{"compound": "AlLiCs2Cl6", "space_group": "#164", "method": "HSE06, on the structure from r2SCAN+rVV10", "HSE06 electronic dielectric constant": 2.74}
{"compound": "Zn2MgSe3", "space_group": "#9", "method": "HSE06, on the structure from r2SCANh", "HSE06 electronic dielectric constant": 5.37}
{"compound": "BiAgP2Se6", "space_group": "#148", "method": "HSE06, on the structure from r2SCAN+rVV10", "HSE06 electronic dielectric constant": 8.43}
{"compound": "MoSc2O6", "space_group": "#136", "method": "HSE06, on the structure from r2SCANh", "HSE06 electronic dielectric constant": 5.05}
{"compound": "stannite-type GaZn2CuSe4", "method": "HSE06, on the structure from r2SCAN+rVV10", "HSE06 electronic dielectric constant": 6.82}
{"compound": "gadolinium aluminate perovskite", "space_group": "#62", "method": "HSE06, on the structure from r2SCAN", "HSE06 electronic dielectric constant": 3.93}
{"compound": "ZrNa2S3", "space_group": "#12", "method": "HSE06, on the structure from r2SCAN", "HSE06 electronic dielectric constant": 5.26}
{"compound": "CuAu-ordered GaInSb2", "measured": "Ga0.5In0.5Sb (alloy, F-43m): electronic permittivity = 14.9 (polycrystal, 300 K, infrared reflectivity)", "method": "HSE06, on the structure from HSEsol", "HSE06 electronic dielectric constant": 13.71}
{"compound": "Sc2Mo3O12", "space_group": "Pbcn", "method": "HSE06, on the structure from r2SCAN", "HSE06 electronic dielectric constant": 3.00}
{"compound": "In2Ba3O6", "space_group": "#139", "method": "HSE06, on the structure from r2SCANh", "HSE06 electronic dielectric constant": 3.94}
{"compound": "silicon monoselenide", "space_group": "#36", "method": "HSE06, on the structure from r2SCAN+rVV10", "HSE06 electronic dielectric constant": 6.92}
{"compound": "calcite-type gallium borate", "method": "HSE06, on the structure from r2SCANh", "HSE06 electronic dielectric constant": 3.35}